Calculated properties

Calculations on Co2Pt3Fe2 in C2/m, #12 with optPBE-vdW (remark: doubtful: it includes the strain energy of another functional's geometry) yield a formation energy of -0.06 eV/atom.
Calculations on In2IrCa in Cmcm, #63 with PET-MAD-S 1.6 (machine-learned potential) yield a formation energy of -0.56 eV/atom.
With hybrid DFT (HSE06), we obtain for AlMn2WB4 in Pmmm, #47 (remark: doubtful: it includes the strain energy of another functional's geometry) a formation energy of -0.11 eV/atom.
With PET-OMat-S (machine-learned potential), we obtain for Ta3Hf3Si4 in Amm2, #38 a formation energy of -0.75 eV/atom.
With rSCAN, we obtain for YRh4Si6 in I-42m (remark: doubtful: it includes the strain energy of another functional's geometry) a formation energy of -0.72 eV/atom.
With r²SCAN+D3(BJ), we obtain for Hf3ZrS4Se4 in P-3m1 a formation energy of -1.72 eV/atom.
Calculations on ZnYbSbF in P4/nmm, #129 with DFT (PBEsol) yield a formation energy of -1.90 eV/atom.
Calculations on Hf5C4Se in R-3m, #166 with OFR2 (remark: doubtful: it includes the strain energy of another functional's geometry) yield a formation energy of -1.17 eV/atom.